DFT results

Crystal; Space group; Case; Method; Remark; Result
Ru4 cluster on Cu(100); -; unreacted with the surface; PBEsol; "the same calculation in r2SCAN+rVV10 missed its lab check; its magnetic state differs between methods"; energy of the heaped or upright form less the flat-lying form 2.55 eV
hydrogen atom transfer from adsorbed AlH(N(CH₃)₂) to the Mo(110) surface leaving adsorbed Al(N(CH₃)₂); -; -; optB88-vdW//rev-vdW-DF2; "this method puts whole depositions too far uphill; a bond is so stretched that an adsorbate may be little more than its pieces"; reaction energy (each species adsorbed separately) -0.23 eV
O adlayer on the Si-terminated C54 TiSi₂(111) surface; -; 1.36 nm² cell; rev-vdW-DF2; not checked against measurements; mean formation energy per adsorbate (0.7 per nm², against O2(g)) -3.53 eV
alpha-Al2O3; R-3c; Ge on Al's site next to a vacancy of O, charge +1; r2SCAN; such values missed their lab check; "initial-state O 1s binding-energy shift from the perfect crystal (mean over 2 atoms 2.3 Å from the defect's centre, the lower in value of 2 sorts there) 0.54 eV; initial-state O 1s binding-energy shift from the perfect crystal (mean over 2 atoms 2.3 Å from the defect's centre, the higher in value of 2 sorts there) 0.87 eV; initial-state O 1s binding-energy shift from the perfect crystal (one atom 2.6 Å from the defect's centre) 0.75 eV; initial-state O 1s binding-energy shift from the perfect crystal (mean over 2 atoms 2.8 Å from the defect's centre) 0.60 eV; initial-state O 1s binding-energy shift from the perfect crystal (one atom 2.9 Å from the defect's centre) 0.52 eV; initial-state O 1s binding-energy shift from the perfect crystal (one atom 3.1 Å from the defect's centre, the lower in value of 2 sorts there) -0.16 eV"
amorphous HfO₂ with 6.7 OH/nm²; -; "reaction [C6H6N]* + Hf(MeCp)2Me(OMe) → Me* + [C6H6N]Hf(MeCp)2(OMe) (Hf(MeCp)2Me(OMe) = methoxo(methyl)bis(methylcyclopentadienyl)hafnium) at a full inhibitor layer of aniline (bound by aniline + OH* → C6H6N* + H2O; 4.2 per nm²), 1.19 nm² cell, gas at 10 Pa"; transition-state theory on rev-vdW-DF2//r2SCAN+rVV10; "not checked against measurements; a higher saddle may lie on the way; from a constrained structure, not a true saddle; one patch of a glass that a learned potential made; with estimated vibrations"; "Arrhenius activation energy of the reaction from the adsorbed state (250 °C) 2.67 eV; log10 of the rate constant of the reaction from the adsorbed state in s⁻¹ (250 °C) -14.9; log10 of the reverse rate constant in s⁻¹ (250 °C) -10.5; log10 of the reaction probability per collision (250 °C) -28.1"
w-AlN:Lu with Lu at 33.3% of cation sites; -; (0001) film at +3% biaxial strain, one quasi-random Al32Lu16N48 cell; r2SCAN; not checked against measurements; longitudinal sound speed along c at open circuit 6.44 km/s
amorphous In-Ga-Zn-O (In:Ga:Zn = 2:1:2); -; "O atom (of a hydroxyl; neighbours Ga at 1.91 Å (which has 4 O), Zn at 2.08 Å (5 O), In at 2.57 Å (6 O); H at 0.997 Å; 1.0 Å from the defect) at interstitial H (charge +1; as a hydroxyl; nearest metals Ga at 2.3 Å, Ga at 2.5 Å, Zn at 2.7 Å, Ga at 3.3 Å and In at 3.3 Å)"; r2SCAN ΔSCF; "a learned potential made the glass; includes a lasting rearrangement of the glass; without the cell's charged background, about 0.2 eV higher per unit of positive charge"; core-level O 1s binding-energy shift (relative to its element's mean in the defect-free film) 1.59 eV
GaN in the flat-layer P6_3/mmc-type hexagonal structure (planarity imposed), 16.7% of cation sites occupied by Gd; -; clamped to the wurtzite phase's (0001) plane at 0% biaxial strain, one quasi-random Ga40Gd8N48 cell; r2SCAN+rVV10; -; "mean Bader charge of Ga 1.65 e; mean Bader charge of Gd 1.91 e; mean Bader charge of N -1.70 e"
anatase (titanium dioxide); -; Ti vacancy (V_Ti), charge 0, spin 1, about C1 symmetry, nucleus: O with 3 Ti at 1.87 to 2.15 Å, 3.53 Å from the atom with the most spin; DD-PBE0 on HSE06 geometries; the state is in doubt; "isotropic ¹⁷O hyperfine coupling a -1.36 MHz; axial ¹⁷O hyperfine coupling b (A∥ = a + 2b) -1.30 MHz; quadrupole coupling eQVzz/h of ¹⁷O -2.33 MHz; net spin on the atom (in its Voronoi cell) 0.013 electrons"
gas-phase reaction PF3 → PF2 + F; -; -; a collision-limit estimate on PBE0-D3(BJ); not checked against measurements; "log10 of an upper bound on the high-pressure rate constant in s⁻¹ (200 °C) -40.5; log10 of an upper bound on the high-pressure rate constant in s⁻¹ (300 °C) -30.3; log10 of an upper bound on the high-pressure rate constant in s⁻¹ (400 °C) -23.2"
TiCl₄ on a free-standing graphene monolayer; -; coverage 0.77 per nm², intact; r2SCAN+rVV10; -; "deformation energy of the surface 0.00 eV; deformation energy of the adsorbate 0.00 eV; interaction energy of the deformed adsorbate and surface -0.40 eV; nonlocal dispersion term of the adsorption energy -0.28 eV; zero-point energy change on adsorption 0.01 eV; highest harmonic wavenumber of the adsorbate 499 cm-1"
germanium (Ge); Fd-3m, cubic; in compression along [110], other stresses relaxed; PBEsol; not checked against measurements; "ideal compressive strength (first peak of the true stress) 17.4 GPa; engineering compressive strain at the peak stress 14 %"
periclase (magnesium oxide); -; substitutional Al on the Mg site (Al_Mg), charge +1; r2SCAN; -; displacement of Al from the lattice site 0.00 Å
gas-phase dissociative electron attachment e⁻ + SiMe(NHMe) → SiMe + NHMe⁻; -; -; CCSD(T)//ωB97X-D3(BJ); not checked against measurements; thermochemical threshold energy at 0 K 3.88 eV
β-silicon nitride; P6₃/m, hexagonal; Rh in an interstitial position (Rhᵢ), net spin 2 μB at charge +1 and 1 μB at charge 0; DD-r2SCAN; such values missed their lab check; "relaxation energy (charge +1, from the geometry of charge 0) 1.14 eV; Huang Rhys factor (charge +1, from the geometry of charge 0) 39; effective phonon energy (charge +1, along the +1/0 configuration coordinate) 25 meV; relaxation energy (charge 0, from the geometry of charge +1) 0.83 eV; Huang Rhys factor (charge 0, from the geometry of charge +1) 31; effective phonon energy (charge 0, along the +1/0 configuration coordinate) 21 meV"
Li–Na pair (neutral atoms, isolated); -; lowest electronic state found, relative to the separate atoms; scalar-relativistic LDA; not checked against measurements; "interaction energy (1.2 Å apart) 5.194 eV; interaction energy (1.3 Å apart) 3.704 eV; interaction energy (1.4 Å apart) 2.688 eV; interaction energy (1.5 Å apart) 1.946 eV; interaction energy (1.6 Å apart) 1.369 eV; interaction energy (1.8 Å apart) 0.506 eV"